Formula  Symmetry  Case  Functional  Remark  IP [eV]
ordered BaCd0.5Zn0.5OS  No. 156  (11-20) slab, 10.2 Å thick film  DFT-PBEsol  -  4.49
YAgS2  C2  (100) surface, 10.0 Å film  DFT-HSE06  -  6.70
Ge2ZrF8  C2/m  sheet, 2 layers  vdW-DF3-opt2  -  7.28
MgGeO3  -  film with its surfaces parallel to the (110) planes, slab thickness of about 8 Å  DFT-PBEsol  -  6.24
TlLuPo2  No. 166  (11-20) slab, 8.8 Å thick film  DFT-r2SCAN  -  4.71
CaO2  No. 15  (010) slab, 3.5 Å thick film  DFT-r2SCAN  -  5.47
TeSe2  -  atomically thin sheet  DFT (LDA)  -  5.87
ordered Rb0.5K1.5NaAs  No. 156  (11-20) slab, 10.6 Å thick film  DFT-r2SCAN  -  2.75
Ga2PSb  P3m1  (11-20) surface, 8.1 Å film  DFT-r2SCAN  -  5.15
SrSiAs2  -  film with its surfaces parallel to the (110) planes, around 10 Å in thickness, indices relative to the ordered structure's axes  DFT-PBEsol  -  4.29
KNaZnSe2  -  (001) film, about 8 Å thick (on the ordered crystal's own axes)  DFT (LDA)  -  4.84
ThCs2H2S4  No. 2  (110) slab, 6.5 Å thick film  r²SCAN+SOC  -  4.80
In3AlSb4  P3m1  (11-20) surface, 11.3 Å film  rVV10  -  4.84
Ag2PdF5  No. 15  (110) slab, 9.6 Å thick film  DFT-r2SCAN  -  5.71
MoVPt2Se8  P2  sheet, 2 layers  DFT-r2SCAN  -  5.14
GaAuSe2  No. 33  (010) slab, 4.3 Å thick film  DFT-HSE06  -  6.47
Ga4TeSeS2  Pm  sheet, 2 layers  DFT (LDA)  doubtful  5.35
Sr2TeH2  I4/mmm  (100) surface, 12.3 Å film  DFT-PBEsol  -  2.29
Eu2PBr  No. 166  (11-20) slab, 4.2 Å thick film  DFT-HSE06  -  3.53
CsNa5Bi2  P3m1  (11-20) surface, 10.9 Å film  DFT-r2SCAN  -  3.11
KCO2H  No. 63  (100) slab, 5.8 Å thick film  DFT (LDA)  -  6.70
CsO3Br  R3m  (11-20) surface, 12.9 Å film  MS1  -  6.57
RuNiLa2O6  No. 14  (010) slab, 8.5 Å thick film  r²SCAN+rVV10  -  4.52
BaSrTe2  P4/mmm  (110) surface, 17.0 Å film  DFT (LDA)  -  4.58